First-principles data

Sc9Ti11Si12 in P-62m by r²SCAN → largest local moment 0.68 μB, saturation magnetization 0.15 T, magnitude of the spin polarization at the Fermi level 15 %, energy of the lowest non-ferromagnetic order relative to the ferromagnetic state 11 meV per magnetic atom
ScBO3 in C2/c, (010) surface by r²SCAN → ionisation energy 7.00 eV
(001)-oriented AlClTe3Ti surface in P2/m by r²SCAN+D4 → surface energy γ 0.08 J/m^2
yttrium scandium sulfide Y2ScS4 in I4/mmm by r²SCAN → ρ 3.67 g cm⁻³, energy relative to the most stable decomposition products 71 meV/atom, atomisation energy per atom 5.71 eV/atom, DOS(EF) 0.28 per eV per atom
(001)-oriented N3SbZn2 surface in Cc by r²SCAN+rVV10 (remark: may be polar) → surface energy γ 1.66 J/m^2
chalcopyrite As2MgSi by r²SCAN+rVV10 → average volume per atom 23.2 A^3/atom
N2NaSb in R-3m by r²SCAN+rVV10 → average volume per atom 12.3 A^3/atom
Sm2Ge2O7 in Fd-3m by HSE06 (remark: 4f levels left out) → calculated minimum direct energy gap 4.94 eV, calculated band gap with SOC 4.76 eV